Simulation summary

At the r²SCAN level, monoclinic Au5Mn (space group No. 12) shows an average nearest-neighbor distance at the 12-coordinate Mn site of 2.882 Å.
At the r²SCAN level, monoclinic Ni3Pt3Mn2 (space group No. 8) (remark: not the ground state) shows an average nearest-neighbor distance at the 12-coordinate Mn site of 2.630 Å.
At the GGA-PBEsol level, monoclinic Mn2CoFe3 (space group No. 12) (remark: doubtful) shows an average nearest-neighbor distance at the 12-coordinate Mn site of 2.449 Å.
At the GGA-PBEsol level, MnPd2Ni6 (space group C2/m) shows an average nearest-neighbor distance at the 12-coordinate Mn site of 2.557 Å.